DFT (PBEsol) gives Zr5C4O (R-3m) (remark: without LO-TO splitting) a top optical phonon of 638 cm⁻¹.

DFT-LDA gives AgLi2IrH6 (P-3m1) (remark: without LO-TO splitting) a top optical phonon of 2064 cm⁻¹.

HSE06 hybrid DFT predicts that FeIn3 (P4_2/mnm) (remark: doubtful: a missing or small moment may come from starting with too little spin, or none; without LO-TO splitting) has a top optical phonon of 266 cm⁻¹.

DFT (PBEsol) predicts that SrPbMgH6 (P3m1) (remark: without LO-TO splitting) has a top optical phonon of 1288 cm⁻¹.

DFT (PBEsol) gives In4Bi (P-3m1) (remark: without LO-TO splitting) a top optical phonon of 113 cm⁻¹.

DFT (PBEsol) gives Hf10Ga6N (P-31m) (remark: without LO-TO splitting) a top optical phonon of 456 cm⁻¹.

DFT (PBEsol) predicts that TaNbW6 (Cmmm) (remark: without LO-TO splitting) has a top optical phonon of 258 cm⁻¹.

PET-OMat-S (machine-learned potential) predicts that Ta4MgC2As (P-6m2) (remark: without LO-TO splitting) has a top optical phonon of 652 cm⁻¹.